Computed values

Within WC, Mg2Zn3CdO6 [P1, triclinic] is found to have a MgZn2O3–MgCd2O3 mixing energy (Cc endmembers as reference) of 11.29 meV per atom.